Computed values

When Ti₄IrAl (C2/m, no. 12) is calculated with r2SCAN meta-GGA, the mean Bader effective charge Q_B of Ti is 0.76 e, the mean Bader effective charge Q_B of Ir is -2.27 e and the mean Bader effective charge Q_B of Al is -0.67 e.
When La4SiBr6 (Pbam) is calculated with r2SCAN+rVV10, the mean Bader effective charge Q_B of La is 1.64 e, the mean Bader effective charge Q_B of Si is -2.09 e and the mean Bader effective charge Q_B of Br is -0.75 e.
When La4MgAg3 (Pmmm) is calculated with r2SCAN meta-GGA, the mean Bader effective charge Q_B of La is 1.14 e, the mean Bader effective charge Q_B of Mg is -0.24 e and the mean Bader effective charge Q_B of Ag is -1.44 e.
When Rb₃CeP₂S₈ (P2₁, no. 4) is calculated with r2SCAN+rVV10, the mean Bader effective charge Q_B of Rb is 0.84 e, the mean Bader effective charge Q_B of Ce is 1.92 e, the mean Bader effective charge Q_B of P is 1.63 e and the mean Bader effective charge Q_B of S is -0.96 e.
When Ag₃InHfTe₄ (P4̄3m, no. 215) is calculated with r2SCAN+rVV10, the mean Bader effective charge Q_B of Ag is 0.12 e, the mean Bader effective charge Q_B of In is 0.59 e, the mean Bader effective charge Q_B of Hf is 1.67 e and the mean Bader effective charge Q_B of Te is -0.65 e.
When Ca₂Ni₃PtSb₄ (P4̄m2, no. 115) is calculated with r2SCAN meta-GGA, the mean Bader effective charge Q_B of Ca is 1.44 e, the mean Bader effective charge Q_B of Ni is -0.36 e, the mean Bader effective charge Q_B of Pt is -1.09 e and the mean Bader effective charge Q_B of Sb is -0.17 e.
When Cu₃PSe₂S₂ (Pmn2₁, no. 31) is calculated with r2SCAN meta-GGA, the mean Bader effective charge Q_B of Cu is 0.50 e, the mean Bader effective charge Q_B of P is 0.78 e, the mean Bader effective charge Q_B of Se is -0.45 e and the mean Bader effective charge Q_B of S is -0.70 e.
We ran r2SCAN+U on Mn3OF8 (P-1) and found that its mean Bader effective charge Q_B of Mn is 2.10 e, its mean Bader effective charge Q_B of O is -0.88 e and its mean Bader effective charge Q_B of F is -0.68 e.
When SrCu2BS4 (I-42m) is calculated with r2SCAN meta-GGA, the mean Bader effective charge Q_B of Sr is 1.52 e, the mean Bader effective charge Q_B of Cu is 0.58 e, the mean Bader effective charge Q_B of B is 1.66 e and the mean Bader effective charge Q_B of S is -1.08 e.
When Tl₃PaSb₃S₈ (R3̄m, no. 166) is calculated with r2SCAN+rVV10, the mean Bader effective charge Q_B of Tl is 0.61 e, the mean Bader effective charge Q_B of Pa is 2.20 e, the mean Bader effective charge Q_B of Sb is 1.29 e and the mean Bader effective charge Q_B of S is -0.98 e.
We ran r2SCAN meta-GGA on Ba₂Ag₄Sn₃Ge (P4̄m2, no. 115) and found that its mean Bader effective charge Q_B of Ba is 1.29 e, its mean Bader effective charge Q_B of Ag is -0.47 e, its mean Bader effective charge Q_B of Sn is -0.13 e and its mean Bader effective charge Q_B of Ge is -0.31 e.
We ran r2SCAN+rVV10 on YInCl₄ (C2/c, no. 15) and found that its mean Bader effective charge Q_B of Y is 2.19 e, its mean Bader effective charge Q_B of In is 0.81 e and its mean Bader effective charge Q_B of Cl is -0.75 e.
When Ta4CoNi (P4/mcc) is calculated with r2SCAN meta-GGA, the mean Bader effective charge Q_B of Ta is 0.64 e, the mean Bader effective charge Q_B of Co is -1.32 e and the mean Bader effective charge Q_B of Ni is -1.26 e.
We ran r2SCAN meta-GGA on NiRh₇ (Fm3̄m, no. 225) and found that its mean Bader effective charge Q_B of Ni is 0.33 e and its mean Bader effective charge Q_B of Rh is -0.05 e.
We ran r2SCAN meta-GGA on Ca₃Zn₈ (Immm, no. 71) and found that its mean Bader effective charge Q_B of Ca is 1.38 e and its mean Bader effective charge Q_B of Zn is -0.52 e.
When TiCoCu (Cmcm, no. 63) is calculated with r2SCAN meta-GGA, the mean Bader effective charge Q_B of Ti is 1.36 e, the mean Bader effective charge Q_B of Co is -0.97 e and the mean Bader effective charge Q_B of Cu is -0.40 e.
We ran r2SCAN meta-GGA on Ba₂MgH₆ (P3̄m1, no. 164) and found that its mean Bader effective charge Q_B of Ba is 1.42 e, its mean Bader effective charge Q_B of Mg is 1.65 e and its mean Bader effective charge Q_B of H is -0.75 e.
We ran r2SCAN meta-GGA on Zr₄SnGe (P4/mcc, no. 124) and found that its mean Bader effective charge Q_B of Zr is 0.78 e, its mean Bader effective charge Q_B of Sn is -1.45 e and its mean Bader effective charge Q_B of Ge is -1.69 e.
We ran r2SCAN+rVV10 on Sc4C2F3 (P-3m1) and found that its mean Bader effective charge Q_B of Sc is 1.75 e, its mean Bader effective charge Q_B of C is -2.21 e and its mean Bader effective charge Q_B of F is -0.86 e.
We ran r2SCAN meta-GGA on CrMnP2 (P21/m) and found that its mean Bader effective charge Q_B of Cr is 1.03 e, its mean Bader effective charge Q_B of Mn is 0.94 e and its mean Bader effective charge Q_B of P is -0.99 e.
When ErMo₂Al₄ (I4/mmm, no. 139) is calculated with r2SCAN meta-GGA, the mean Bader effective charge Q_B of Er is 1.44 e, the mean Bader effective charge Q_B of Mo is -0.91 e and the mean Bader effective charge Q_B of Al is 0.10 e.
When Ni₂ZnAs (P2₁/c, no. 14) is calculated with r2SCAN meta-GGA, the mean Bader effective charge Q_B of Ni is -0.06 e, the mean Bader effective charge Q_B of Zn is 0.33 e and the mean Bader effective charge Q_B of As is -0.21 e.
When ErH2Cl (P-3m1) is calculated with r2SCAN+rVV10, the mean Bader effective charge Q_B of Er is 1.95 e, the mean Bader effective charge Q_B of H is -0.62 e and the mean Bader effective charge Q_B of Cl is -0.70 e.
When Ti₂Mn (Cmcm, no. 63) is calculated with r2SCAN meta-GGA, the mean Bader effective charge Q_B of Ti is 0.78 e and the mean Bader effective charge Q_B of Mn is -1.57 e.